Calculated properties

RPA@r2SCAN gives V6GeAs (Pm-3) an energy relative to the composition-weighted average of V₃Ge and V₃As in their Pm3̄n forms of -5.212 meV/atom.